Simulation summary

## tungsten(IV) telluride, sheet, -0.75% in-plane biaxial strain
Stillinger-Weber (force field) results
elastic strain energy: 1.359 meV per atom
average in-plane stress σ2D (+ tensile, − compressive): -0.799 N/m

## ordered Ge0.375Si0.625 (Amm2), -1.6% uniaxial strain parallel to [010]
GFN1-xTB (tight binding) results
elastic strain energy: 2.106 meV per atom
uniaxial normal stress (compression negative): -1.835 GPa

## cobalt monoaluminide (P213), -1% uniaxial strain parallel to [001]
SevenNet-l3i5 (machine-learned potential) results
elastic strain energy: 0.732 meV per atom
uniaxial normal stress (compression negative): -1.901 GPa

## C2Hf3N3Zr2 (R3m), under biaxial strain of +1.6% in the (0001) plane, other dimensions fixed
PET-OMAD-S (machine-learned potential) results
elastic strain energy: 10.18 meV per atom
mean biaxial stress (tension positive): 8.298 GPa

## Sn4GeSe10 (P-3m1), +1.2% uniaxial strain along [1-100]
PBE+D3(BJ) results
elastic strain energy: 0.932 meV per atom
uniaxial normal stress (compression negative): 1.045 GPa

## rhombohedral barium metatitanate (R3m), +1% uniaxial strain parallel to [0001]
PBE results
elastic strain energy: 0.663 meV per atom
uniaxial normal stress (compression negative): 1.831 GPa

## AlGaNP (P3m1), under biaxial strain of -3% in the (10-10) plane, other dimensions fixed
LDA results
elastic strain energy: 25.44 meV per atom
mean biaxial stress (tension positive): -9.545 GPa

## ReS4W (Cm), +3% biaxial strain parallel to (100)
r2SCAN+D3(BJ) results
elastic strain energy: 15.56 meV per atom
mean biaxial stress (tension positive): 4.499 GPa

## GeO6Si2 (C222), +1.6% biaxial strain parallel to (001)
r2SCAN results
elastic strain energy: 2.888 meV per atom
mean biaxial stress (tension positive): 2.004 GPa

## ordered W0.5Mo0.5O3 (P4mm), +2% biaxial strain parallel to (001)
LDA results
elastic strain energy: 15.86 meV per atom
mean biaxial stress (tension positive): 9.192 GPa

## defect chalcopyrite cadmium gallium sulfide (I-4), +3% uniaxial strain parallel to [100]
PET-MAD-S 1.6 (machine-learned potential) results
elastic strain energy: 2.574 meV per atom
uniaxial normal stress (compression negative): 1.262 GPa

## B2Mo5Si T2 phase, -2.4% biaxial strain parallel to (001)
MACE-MPA-0 (machine-learned potential) results
elastic strain energy: 25.40 meV per atom
mean biaxial stress (tension positive): -13.89 GPa

## CuI2O2Sr2, sheet, +1% in-plane biaxial strain
PBE results
elastic strain energy: 1.771 meV per atom

## Cd2SSe (P3m1), +2.25% biaxial strain in the (11-20) plane
MACE-MPA-0+D3(BJ) (machine-learned potential) results
elastic strain energy: 5.714 meV per atom
mean biaxial stress (tension positive): 1.548 GPa

## ordered Mg0.5Zn0.5O (P-4m2), -1.2% biaxial strain parallel to (100)
PET-MAD-S 1.6+D3(BJ) (machine-learned potential) results
elastic strain energy: 2.428 meV per atom
mean biaxial stress (tension positive): -2.703 GPa

## SeTeW (P3m1), under biaxial strain of -3.6% in the (0001) plane, other dimensions fixed
PBE+rVV10L results
elastic strain energy: 39.39 meV per atom
mean biaxial stress (tension positive): -8.165 GPa

## ordered Sn0.5Si0.5O2 (P21/c), -1% uniaxial strain parallel to [100]
rigid-ion Morse (force field) results
elastic strain energy: 1.092 meV per atom
uniaxial normal stress (compression negative): -3.479 GPa

## In2GaSb3 (Cc), -0.5% biaxial strain in the (010) plane
r2SCAN results
elastic strain energy: 0.518 meV per atom
mean biaxial stress (tension positive): -0.478 GPa

## GeSi13 (R3m), -2% uniaxial strain parallel to [1-100]
MACE-MPA-0 (machine-learned potential) results
elastic strain energy: 3.278 meV per atom
uniaxial normal stress (compression negative): -2.551 GPa

## diopside (CaMgSi2O6) (C2/c), -2% biaxial strain in the (001) plane
rigid-ion Morse (force field) results
elastic strain energy: 5.775 meV per atom
mean biaxial stress (tension positive): -4.392 GPa

## HfN3NbTa (P21/m), -1.6% uniaxial strain parallel to [100]
PET-OMat-S (machine-learned potential) results
elastic strain energy: 2.508 meV per atom
uniaxial normal stress (compression negative): -4.343 GPa

## BeSiZr (P63/mmc), under biaxial strain of +1.5% in the (10-10) plane, other dimensions fixed
revTPSS results
elastic strain energy: 6.809 meV per atom
mean biaxial stress (tension positive): 5.025 GPa

## Co4NiSi10 (R-3m), under biaxial strain of +2.4% in the (10-10) plane, other dimensions fixed
PET-OMAD-S (machine-learned potential) results
elastic strain energy: 17.73 meV per atom
mean biaxial stress (tension positive): 8.443 GPa

## Ga7P4Sb3 (Cm), -0.75% biaxial strain in the (001) plane
PBE results
elastic strain energy: 1.134 meV per atom
mean biaxial stress (tension positive): -0.907 GPa